Computed values

| Compound | Functional | Remark | Result |
|---|---|---|---|
| amorphous Ti45Ta38Ba17 oxide | r²SCAN | a learned potential made the glass | εs 24.7 |
| amorphous Hf-Mg-O (cation ratio Hf:Mg = 70:30) | r²SCAN | a learned potential made the glass | εs 16.9 |
| amorphous cobalt-iron-boron (57 at.% Co, 31 at.% Fe and 12 at.% B) | r²SCAN | a learned potential made the glass | mass per unit volume 8.163 g/cc; ⟨CN⟩ 12.5; average bond length d_avg 2.475 Å; formation energy per atom (E_form) 0.0365 eV/atom |
| amorphous Al₃₂.₂Ba₁₃.₈O₃₇.₈N₁₆.₂ | r²SCAN | a learned potential made the glass | εs 11.0 |
| amorphous arsenic-tellurium-selenium-sulfur (30 at.% As, 26 at.% Te, 20 at.% Se and 24 at.% S) | r2SCAN+rVV10 | a learned potential made the glass | mass per unit volume 4.399 g/cc; Young's modulus 16.6 GPa; ⟨CN⟩ 2.33; average bond length d_avg 2.461 Å; formation energy per atom (E_form) 0.00945 eV/atom |
| amorphous Si:H (32 at.% H, ρ = 2.102 g/cm³) | r2SCAN+rVV10 | a learned potential made the glass | Young's modulus 80.0 GPa; ⟨CN⟩ 4.01; average bond length d_avg 2.333 Å; formation energy per atom (E_form) 0.203 eV/atom; pressure (−Tr(σ)/3) 3.1 GPa |
| amorphous Hf-Zn-Ta-O (cation ratio Hf:Zn:Ta = 37:37:26) | r2SCAN+rVV10 | a learned potential made the glass | mass per unit volume 7.951 g/cc; Young's modulus 113 GPa; mean coordination of the cations 5.48; average bond length d_avg 2.036 Å; formation energy per atom (E_form) -2.92 eV/atom |
| amorphous germanium-arsenic-antimony-tellurium (32 at.% Ge, 18 at.% As, 10 at.% Sb and 40 at.% Te) | HSE | a learned potential made the glass | calculated electronic gap not counting tail states 1.36 eV |
| amorphous B44Si42Zr14 oxide | r2SCAN with HSE06's shift | a learned potential made the glass | calculated Eg (Tauc) 6.26 eV; refractive index n at λ = 633 nm 1.578 |
| amorphous Ta66Hf28La6 oxide | r2SCAN+rVV10 | a learned potential made the glass | mass per unit volume 8.091 g/cc; Young's modulus 107 GPa; mean coordination of the cations 6.06; average bond length d_avg 2.051 Å; formation energy per atom (E_form) -3.25 eV/atom |
| amorphous germanium-arsenic-tellurium (27 at.% Ge, 34 at.% As and 39 at.% Te) | r2SCAN with HSE06's shift | a learned potential made the glass; this method failed a lab check: Tauc gap, between like materials | calculated Eg (Tauc) 0.727 eV |
| amorphous ITO (Sn:In = 78:22) | r2SCAN with HSE06's shift | a learned potential made the glass | refractive index n at λ = 633 nm 2.077 |
| amorphous IGTO (Sn:Ga:In = 80:10:10) | r2SCAN with HSE06's shift | a learned potential made the glass | calculated Eg (Tauc) 2.22 eV; refractive index n at λ = 633 nm 2.062 |
| amorphous indium-antimony-tellurium (18 at.% In, 44 at.% Sb and 38 at.% Te) | r2SCAN+rVV10 | a learned potential made the glass | mass per unit volume 6.071 g/cc; Young's modulus 28.3 GPa; ⟨CN⟩ 3.06; average bond length d_avg 2.905 Å; formation energy per atom (E_form) -0.0651 eV/atom |
| amorphous germanium-silicon-tellurium-selenium (5 at.% Ge, 6 at.% Si, 10 at.% Te and 79 at.% Se) | r2SCAN with HSE06's shift | a learned potential made the glass | refractive index n at λ = 1550 nm 2.705 |
| amorphous Ge32Te35S33 | r2SCAN with HSE06's shift | a learned potential made the glass; this method failed a lab check: Tauc gap, between like materials | calculated Eg (Tauc) 0.842 eV |
| amorphous Hf-Zr-Al-Y-O (cation ratio Hf:Zr:Al:Y = 35:29:20:16) | r²SCAN | a learned potential made the glass | εs 17.6 |
| amorphous Si₂₅.₉Mg₁₀.₉Ca₃.₆O₄₅.₈N₁₃.₇ | r2SCAN with HSE06's shift | a learned potential made the glass | calculated Eg (Tauc) 5.68 eV; refractive index n at λ = 633 nm 1.680 |
| amorphous Zn-Ga-Hf-O (cation ratio Zn:Ga:Hf = 50:41:9) | r2SCAN+rVV10 | a learned potential made the glass | mass per unit volume 5.976 g/cc; Young's modulus 114 GPa; mean coordination of the cations 4.60; average bond length d_avg 1.964 Å; formation energy per atom (E_form) -2.01 eV/atom |
| amorphous germanium-tellurium-selenium-sulfur (26 at.% Ge, 38 at.% Te, 18 at.% Se and 18 at.% S) | r2SCAN with HSE06's shift | a learned potential made the glass; this method failed a lab check: Tauc gap, between like materials | calculated Eg (Tauc) 0.970 eV |
| amorphous cobalt-tantalum-boron (62 at.% Co, 20 at.% Ta and 18 at.% B) | r²SCAN | a learned potential made the glass | mass per unit volume 11.12 g/cc; ⟨CN⟩ 12.0; average bond length d_avg 2.504 Å; formation energy per atom (E_form) -0.0515 eV/atom |
| amorphous Zr55La28Hf17 oxide | r2SCAN+rVV10 | a learned potential made the glass | mass per unit volume 6.351 g/cc; Young's modulus 123 GPa; mean coordination of the cations 6.58; average bond length d_avg 2.238 Å; formation energy per atom (E_form) -3.72 eV/atom |
| amorphous ITZO (In:Zn:Sn = 47:31:22) | r2SCAN+rVV10 | a learned potential made the glass | mass per unit volume 6.513 g/cc; Young's modulus 103 GPa; mean coordination of the cations 5.25; average bond length d_avg 2.093 Å; formation energy per atom (E_form) -1.71 eV/atom |
| amorphous Zr81Hf12Mg7 oxide | r2SCAN+rVV10 | a learned potential made the glass | mass per unit volume 5.912 g/cc; Young's modulus 140 GPa; mean coordination of the cations 6.49; average bond length d_avg 2.129 Å; formation energy per atom (E_form) -3.63 eV/atom |